Calculated properties

Within r²SCAN, calibrated, Rh2Sb (Pnma) (element: Sb) is found to have an antimony-121 chemical isomer shift of 2.79 mm/s.

Within r²SCAN+rVV10, calibrated, YSbBr6 (P312) is found to have an antimony-121 chemical isomer shift of -9.74 mm/s.

CoSb2O3Br2 (P-1) was studied in r²SCAN+rVV10, calibrated, where its antimony-121 chemical isomer shift equals -4.79 mm/s.